Computed values

According to DD-PBE0 on HSE06 geometries, the Ga–vacancy complex (Ga_Al–Va_Al) in w-aluminium nitride (charge -2, spin 1/2, about Cs symmetry, nucleus: Al with 4 N at 1.86 to 1.90 Å, 1.86 Å from the atom with the most spin, mean of 2 alike) has an aluminum-27 nuclear quadrupole coupling eQV_zz/h of 3.73 MHz and a spin density integrated over the atom's Voronoi cell of 0.001 electrons.